With rev-vdW-DF2, we obtain for Sc2TeSeCl2 (C2/c, monoclinic) a ΔH_mix relative to ScSeCl (Pmmn) and ScTeCl (Pmmn) of 8.064 meV atom⁻¹.